Calculated properties

- C [Fd3̄m, cubic], Pt at a substitutional site (Pt_C), charge -2, spin 1, about C3v symmetry, nucleus: C with 4 C at 1.48 to 1.56 Å and 1 Pt at 2.52 Å, 2.52 Å from the atom with the most spin, mean of 3 alike: r2SCAN on HSE06 geometries (remark: the ground state is unsure; in a test radical the isotropic part was over 25% off the all-electron value) isotropic HFCC for ¹³C 6.49 MHz, ¹³C anisotropic hyperfine parameter b (A∥ = a + 2b) 0.50 MHz
- 4H-SiC [P6₃mc, hexagonal], substitutional vanadium on the Si site paired with substitutional S on the C site, 4H polytype, charge +1, spin 1, on the quasi-cubic site of C and the quasi-cubic site of Si, about C3v symmetry, nucleus: C with 4 Si at 1.93 to 1.95 Å and 1 V at 2.48 Å, 2.48 Å from the atom with the most spin: r2SCAN on HSE06 geometries (remark: in a test radical the isotropic part was over 25% off the all-electron value) isotropic HFCC for ¹³C -0.49 MHz, ¹³C anisotropic hyperfine parameter b (A∥ = a + 2b) 0.31 MHz